Computed values

Compound  Case  Theory  Remark  Gallium-69 contact hyperfine constant [MHz]  Axial hyperfine coupling constant b of ⁶⁹Ga (with A∥ = a + 2b) [MHz]
gallium nitride  tin–cadmium complex (Sn_{Ga}–Cd_{Ga}), charge +1, spin 1/2, about Cs symmetry, nucleus: Ga with 4 N at 1.94 to 1.95 Å, 4.35 Å from the atom with the most spin, mean of 2 alike  DD-PBE0 on HSE06 geometries  the isotropic part lacks core polarization  -13.7  0.88
gallium arsenide  zinc–silicon complex (Zn_{Ga}–Si_{As}), charge -1, spin 1/2, about C3v symmetry, nucleus: Ga with 4 As at 2.45 to 2.46 Å, 6.18 Å from the atom with the most spin, mean of 3 alike  r2SCAN on HSE06 geometries  the isotropic part lacks core polarization; in a test radical the isotropic part was over 25% off the all-electron value  29.1  5.49